Calculated properties

## Cu$_{8}$SeO$_{3}$ in F$\bar{4}$3m, #216
vdW-DF3-opt1 results
remark: doubtful: the cell and its end members may not have kept one structure
mixing energy relative to Cu$_{2}$O and Cu$_{2}$Se in the Pn$\bar{3}$m structure: 99.16 meV/atom